Calculated properties

crystal	symmetry	case	functional	remark	result
gaseous Ni(acac)2	-	acac: acetylacetonate	ωB97M-V//ωB97X-D3(BJ)	a ground state's spin is unsure	singlet–triplet energy difference (singlet minus triplet) 2.5 kJ mol⁻¹
surface reaction SiH₂Br(a) → SiH₂(a) + Br(a) on the Si termination of hexagonal MoSi₂(101̄1)	-	-	optB88-vdW//rev-vdW-DF2	not checked against measurements; the surface itself rearranges	ΔE_r (each adsorbed species calculated separately) -0.61 eV
pseudomorphic Pd on Mo(110)	-	-	RPBE	the same calculation in r2SCAN+rVV10 missed its lab check on wetting	binding energy per atom of the first monolayer relative to free atoms (positive = bound) 3.89 eV; ΔE_bury per atom (first ML beneath one substrate layer) 1.08 eV
Rh2Si	Pnma	(101) surface, outer planes as cut: Rh/Rh/Rh/Si at depths of 0.0/0.2/0.4/0.7 Å, number 1 by rising energy of 2 such terminations, which differ deeper down, axes: 5.5 × 3.9 × 7.4 Å	rev-vdW-DF2	not checked against measurements	specific surface energy (at mid-range chemical potentials) 2.74 J/m^2; specific surface energy (Si-poor limit) 2.63 J/m^2; specific surface energy (Si-rich limit) 2.84 J/m^2